Simulation summary

formula	system	functional	remark	Bader charge on the attacked Ti atom [e]	Bader effective charge of the departing O atom [e]	QTAIM charge of the molecule's O atom [e]	AIM charge on the hydrogen atom being transferred [e]
TiO₂ in non-crystalline form	reaction Ti-O + H2O → Ti-OH + H-O of one molecule with one Ti-O bond, at the saddle point for breaking a typical 1.77 Å bond between the Ti under attack (6 O neighbors) and the leaving O (2 Ti neighbors, bond angle 155°)	r2SCAN+rVV10	a learned potential made the glass; other bonds change too; the attacked bond doesn't fully break	2.32	-1.25	-1.24	0.65